amorphous Al2O3 with 7.2 OH/nm², reaction [C2H3O2]* + Mo(MeCp)(CO)2(NO) → [C2H3O2]Mo(MeCp)(CO)(NO)* + CO (Mo(MeCp)(CO)2(NO) = dicarbonyl(methylcyclopentadienyl)(nitrosyl)molybdenum) at a full inhibitor layer of acetic acid (bound by AcOH + OH* → C2H3O2* + H2O; 5.4 per nm²), less one molecule per cell,, surface cell area 1.11 nm² by optB88-vdW//r²SCAN+rVV10 (remark: not checked against measurements; one patch of a glass that a learned potential made; the reference layer relaxed to a lower form; the slab has a lower form) -> final-state energy with products adsorbed, relative to reactants at infinite separation 0.19 eV, reaction energy between isolated reactants and isolated products 0.45 eV
bare cubic TaN(100), distorted, reaction MoO2Cl2 → MoO2Cl* + Cl*, surface cell area 1.54 nm² by optB88-vdW//r²SCAN+rVV10 (remark: not checked against measurements; a structure isn't fully relaxed; its electronic state is in doubt; the ideal slab's distortion is peculiar to this cell; the product is barely a minimum) -> final-state energy with products adsorbed, relative to reactants at infinite separation -5.09 eV
amorphous HfO2 with 6.7 OH/nm², reaction O-H* + Hf(NMe2)4 → O-Hf(NMe2)3* + HNMe2 (Hf(NMe2)4 = tetrakis(dimethylamido)hafnium) at a full inhibitor layer of (diethylamino)trimethylsilane (bound by SiMe3(NEt2) + H* → SiC3H9* + C4H11N; 2.5 per nm²), surface cell area 1.19 nm² by HSE06-D3(BJ)//r²SCAN+rVV10 (remark: not checked against measurements; a surface atom is drawn up, over an unknown barrier; one patch of a glass that a learned potential made) -> final-state energy with products adsorbed, relative to reactants at infinite separation -0.59 eV, reaction energy between isolated reactants and isolated products -0.23 eV
CH2CH* + O* → C2H2* + OH* step on the (110) surface of Mo by rev-vdW-DF2 (remark: not checked against measurements) -> ΔEr (each adsorbed species calculated separately) -0.01 eV
CH3C(CH2)CH3* → CH3C(CH)CH3* + H* on Ir(111) by rev-vdW-DF2 (remark: not checked against measurements) -> ΔEr (each adsorbed species calculated separately) -0.24 eV
ring-to-chain isomerization of adsorbed C6 on Al-terminated Al3Ti(110), chain-C6: a chain of bare carbon atoms, ring-C6: a ring of bare carbon atoms by r²SCAN+rVV10//rev-vdW-DF2 (remark: not checked against measurements; the surface itself rearranges) -> ΔEr (each adsorbed species calculated separately) -0.83 eV
adsorbed Ta(C2H5)I4 + adsorbed H → adsorbed TaI4 + adsorbed C2H6 on Al-terminated Al3Ta(110) by RPBE//rev-vdW-DF2 (remark: this method puts whole depositions too far uphill) -> ΔEr (each adsorbed species calculated separately) -2.02 eV
reaction of adsorbed NH3 with adsorbed O to give adsorbed NH2 and OH on the Si-terminated hexagonal MoSi2(10-11) surface by optB88-vdW//rev-vdW-DF2 (remark: not checked against measurements) -> ΔEr (each adsorbed species calculated separately) -0.47 eV
reaction Ni(acac)* → Ni* + acac* on Al/Ni-terminated NiAl(110), acac: acetylacetonate by RPBE//rev-vdW-DF2 (remark: this method puts whole depositions too far uphill) -> ΔEr (each adsorbed species calculated separately) 0.46 eV
the reaction RuF5* + AlCl3* → AlCl3F* + RuF4* on Al-terminated RuAl(100) by RPBE//rev-vdW-DF2 (remark: this method puts whole depositions too far uphill) -> ΔEr (each adsorbed species calculated separately) -1.99 eV
adsorbed Si3H8 + adsorbed F → adsorbed SiH3SiH2SiH2 + adsorbed HF on Si-terminated Mo3Si(110) by r²SCAN+rVV10//rev-vdW-DF2 (remark: not checked against measurements; an adsorbate has partly split) -> ΔEr (each adsorbed species calculated separately) 0.94 eV
the reaction RhH(PF3)2* → RhH(PF3)* + PF3* on Al/Rh-terminated RhAl(110) by RPBE//rev-vdW-DF2 (remark: this method puts whole depositions too far uphill) -> ΔEr (each adsorbed species calculated separately) -0.42 eV
the reaction Ti(NH3)I2* → Ti(NH3)I* + I* on N/Ti-terminated TiN(100) by optB88-vdW//rev-vdW-DF2 (remark: this method puts whole depositions too far uphill) -> ΔEr (each adsorbed species calculated separately) 0.83 eV
the reaction CO* → C* + O* on Ni/Si-terminated NiSi(111) by optB88-vdW//rev-vdW-DF2 (remark: not checked against measurements; the surface itself rearranges) -> ΔEr (each adsorbed species calculated separately) -1.08 eV
AlH3Cl* → AlH2Cl* + H* on Ru(0001) by r²SCAN+rVV10//rev-vdW-DF2 (remark: this method puts whole depositions too far uphill) -> ΔEr (each adsorbed species calculated separately) 0.01 eV
CH3C(O)CC(CH3)O* dissociation to CH3CCC(CH3)O* + O* over the Ru/Si-terminated CsCl-type RuSi(110) slab by r²SCAN+rVV10//rev-vdW-DF2 (remark: not checked against measurements) -> ΔEr (each adsorbed species calculated separately) -0.16 eV
B/P co-doped amorphous silica (3 B and 2 P per 14 Si, Si28B6P4O75 supercell), reaction Si-O + H2 → Si-H + H-O of one molecule with one Si-O bond, one bond selected for low product energy, r = 1.62 Å, CN(attacked Si) = 4 O, CN(leaving O) = 1 B + 1 Si, angle at the leaving atom 121° by r²SCAN+rVV10 (remark: this method missed its lab check on reaction energies; the glass is a bond-switching model; other bonds change too; includes a lasting rearrangement of the glass) -> reaction energy ΔE referenced to the isolated molecule and the bare glass, negative if favorable 0.49 eV
Si(111), with one H on each top Si atom, etch step (*Si)GeHCl2 → *SiCl + GeHCl(g) (GeHCl leaving), 1.15 nm² cell by HSE06-D3(BJ)//r²SCAN+rVV10 (remark: r2SCAN+rVV10 missed its lab check on desorption) -> ΔE_rxn including desorption of the products 1.58 eV, E_des of the gaseous product 0.67 eV
glassy MgSiO3, reaction Mg-O + H2O → Mg-OH + H-O of one molecule with one Mg-O bond, at one 3.04 Å bond picked as typical, with the attacked Mg bonded to 5 O, and the leaving O to 2 Si at angles of 77° and 149° to the bond by r²SCAN+rVV10 (remark: this method missed its lab check on reaction energies; a learned potential made the glass; other bonds change too; the search is unsure in glasses with a metal; the attacked bond doesn't fully break; counted from a lower form of the glass) -> reaction energy ΔE referenced to the isolated molecule and the bare glass, negative if favorable 0.70 eV
bare C54-TiSi2(001), reaction Ru(tmm)(CO)3 → Ru(tmm)(CO)2* + CO* (Ru(tmm)(CO)3 = tricarbonyl(trimethylenemethane)ruthenium) at a full inhibitor layer of (dimethylamino)trimethylsilane (bound by SiMe3(NMe2) → SiC3H9* + C2H6N*; 1.3 per nm²), 1.57 nm² cell by r²SCAN+rVV10 (remark: not checked against measurements; the inhibitors move aside, over an unknown barrier; the slab has a lower form) -> final-state energy with products adsorbed, relative to reactants at infinite separation -1.16 eV
the reaction TiBr4* → TiBr3* + Br* on Si-terminated TiSi(210) (axes b < c < a) by optB88-vdW//rev-vdW-DF2 (remark: this method puts whole depositions too far uphill) -> ΔEr (each adsorbed species calculated separately) -0.29 eV
HN(CH3)2* → CH3NHCH2* + H* on the Si-terminated CoSi2(111) surface by RPBE//rev-vdW-DF2 (remark: not checked against measurements) -> ΔEr (each adsorbed species calculated separately) 0.52 eV
a-Si3N4 with an areal density of 4.3 per nm² for NH2 and 4.3 per nm² for NH, reaction Ru(tmm)(CO)3 → Ru(tmm)(CO)2* + CO (Ru(tmm)(CO)3 = tricarbonyl(trimethylenemethane)ruthenium) at a full inhibitor layer of HCOOH (bound by HCOOH + NH2* → CHO2* + NH3; 4.3 per nm²), less one molecule per cell,, surface cell area 1.16 nm² by HSE06-D3(BJ)//r²SCAN+rVV10 (remark: not checked against measurements; its edge-sharing tetrahedra may be unusually reactive; one patch of a glass that a learned potential made; the separated products may be too high; the slab has a lower form) -> reaction energy between isolated reactants and isolated products 0.77 eV
the reaction HMe-amd* → Me-amd* + H* on Si-terminated NiSi2(111), HMe-amd: N,N'-dimethylacetamidine, Me-amd: N,N'-dimethylacetamidinate by RPBE//rev-vdW-DF2 (remark: not checked against measurements) -> ΔEr (each adsorbed species calculated separately) -0.21 eV